1. Pb$_{2}$CaAsBr$_{2}$Cl [P4/mmm]: OFR2 near-Fermi-level density of states (DOS, window half-width ≈ 0.2 eV) 0.116 states/eV per atom
2. FeB-type HfSi [Pnma], sheared by +2.25% between the [010] and [100] axes: PBEsol near-Fermi-level density of states (DOS, window half-width ≈ 0.2 eV) 0.223 states/eV per atom, strain energy E$_{s}$ 4.141 meV atom⁻¹, τ$_{shear}$ 3.537 GPa